| compound | case | theory | remark | initial-state contribution to the In 1s binding energy shift from the average over In atoms in the defect-free film [eV] | initial-state indium 1s core-electron binding energy minus that of the same atom without the defect [eV] |
|---|---|---|---|---|---|
| a-InGaZnO (In:Ga:Zn = 4:1:1) | In atom (bonded to 4 O; to 6 O without the defect; 2.71 Å from the defect) at an O vacancy holding one H (charge -1; as H on metal; the missing O was bonded to 4 In; nearest metals In at 1.6 Å, In at 2.0 Å, In at 2.3 Å, In at 2.7 Å and In at 3.8 Å) | r2SCAN meta-GGA | not checked against measurements; a learned potential made the glass; it may ionize in a larger cell; metals trap two of the electrons, and in HSE06 such forms are almost never as stable as charge +1; without the cell's charged background, about 0.2 eV higher per unit of positive charge; with the core hole its sign may differ | -0.02 | 0.29 |
| amorphous oxide of In and Ga in the atomic ratio 2:1 | In atom (bonded to 6 O; 2.60 Å from the defect) at interstitial H (charge +1; as a hydroxyl; nearest metals In at 2.5 Å, In at 2.5 Å, In at 2.6 Å, In at 2.9 Å and Ga at 3.0 Å) | r2SCAN meta-GGA | not checked against measurements; a learned potential made the glass; without the cell's charged background, about 0.2 eV higher per unit of positive charge; with the core hole its sign may differ | -0.39 | 0.12 |
| amorphous oxide of In and Zn in the atomic ratio 2:1 | In atom (bonded to 6 O; 2.67 Å from the defect) at two interstitial H from a split H2 (charge 0; as one H on metal and a hydroxyl; the metals nearest to either H are Zn at 1.6 Å, Zn at 1.7 Å, In at 2.6 Å, Zn at 2.6 Å and In at 2.6 Å) | r2SCAN meta-GGA | not checked against measurements; a learned potential made the glass; with the core hole its sign may differ | 0.10 | 0.29 |
| amorphous In-Ga-Zn oxide (In:Ga:Zn = 3:2:1) | In atom (bonded to 6 O; 3.87 Å from the defect) at an O vacancy with one H 6.8 Å away (charge +1; as H on metal; the missing O was bonded to 2 In, 1 Ga and 1 Zn; the metals nearest to the vacant site are Zn at 1.9 Å, In at 1.9 Å, Ga at 2.3 Å, In at 2.5 Å and In at 3.4 Å) | r2SCAN meta-GGA | not checked against measurements; a learned potential made the glass; includes a lasting rearrangement of the glass; without the cell's charged background, about 0.2 eV higher per unit of positive charge; with the core hole its sign may differ | -0.02 | -0.10 |
| In₂O₃ in the amorphous phase | In atom (with a share of the trapped electrons; neighbours O at 2.14, 2.16, 2.19, 2.22 and 2.29 Å; nearest metal In at 2.86 Å; 2.12 Å from the defect) at an O vacancy (charge 0; the missing O was bonded to 4 In; nearest metals In at 1.9 Å, In at 2.1 Å, In at 2.3 Å, In at 2.8 Å and In at 3.9 Å) | r2SCAN meta-GGA | not checked against measurements; a learned potential made the glass; the structure isn't a minimum in HSE06; it may ionize in a larger cell; with the core hole its sign may differ | 0.29 | 0.22 |